When the etch step (*Ge)(*GeH)2Ge• + CH2F2(g) → (*Ge)(*GeH)2GeF + CH2F(g) (the dangling bond taking F from CH2F2) on Ge(110), with one H on each top Ge atom (1.36 nm² cell) is calculated with r²SCAN+rVV10, the μ_⊥(TS) − μ_⊥(initial surface) per cell, positive toward the vacuum is 0.13 e Å, the q_Hirshfeld(reacting Ge, TS) is 0.10 e, the q_Hirshfeld(reacting C, TS) is 0.10 e, the q_Hirshfeld(reacting F, TS) is -0.19 e and the change in perpendicular dipole moment per cell from the starting surface to the end of the step (positive towards the vacuum, any evolved gas removed) is -0.14 e Å.
We ran r²SCAN+rVV10 on the reaction O-H* + SiCl4 + MeNH2 → O-SiCl3* + MeNH2·HCl (first ligand exchange) on α-cristobalite SiO2(101) with 4.9 single silanols per nm² (1.63 nm² cell) and found that its net change over the step in the simulation cell's out-of-plane dipole (positive outwards, initial surface to final surface, any gas-phase product removed) is 0.09 e Å.